Computed values

B1 strontium monoselenide, (210) slab, outermost layer SrSe, subsurface SrSe / r2SCAN+rVV10 / Δz of surface Sr (positive away from the slab center): -0.13 Å / Δz of surface Se (positive away from the slab center): 0.02 Å
SrSn4Te5 [Immm], (105) surface, ending in SrSn4Te5 over SrSn4Te5 / r2SCAN+rVV10 / Δz of surface Te (positive away from the slab center): 0.00 Å / Δz of surface Sn (positive away from the slab center): -0.16 Å / Δz of surface Sr (positive away from the slab center): 0.01 Å
SrRh2(P2O7)2 [P-1], (010) surface, ending in half a plane of SrRh over O / r²SCAN / Δz of surface Sr (positive away from the slab center): -0.29 Å / Δz of surface Rh (positive away from the slab center): -0.62 Å
Zr2Hf2C3 [C2/m], (20-1) slab, outermost layer Zr, subsurface C / r²SCAN / Δz of surface Zr (positive away from the slab center): -0.15 Å